1. Co2NiSi3P6 [C2]: HISS (remark: doubtful) calculated energy band gap 0.51 eV
2. RhPb2 [Fm-3m]: DFT-PBEsol calculated energy band gap 0.00 eV; vs experiment: RhPb2 (C16, I4/mcm): band gap = 0 eV (a metal, no gap)
3. AgCuTlInS4 [I-4], on the lattice of AgCuTlInSe4: DFT-PBEsol calculated energy band gap 0.00 eV
4. Ga4AlBN6 [R3], +2% [0001] uniaxial strain: DD-r2SCANH calculated energy band gap 4.44 eV
5. Ce3CrN [Pm-3m]: PBEsol+SOC calculated energy band gap 0.00 eV
6. TaNb2 [Fd-3m]: r2SCAN-L calculated energy band gap 0.00 eV
7. BaAg2Te2 [I4/mmm]: LDA (VWN) calculated energy band gap 0.78 eV
8. ordered W0.5Mo0.5Te0.5Se1.5 [Pm]: hybrid DFT (HSE06) calculated energy band gap 1.35 eV